Computed values

DFT (LDA) run on CaRhSn2 (No. 63) finished: average DOS within approximately ±0.2 eV of the Fermi level = 0.432 states/eV per atom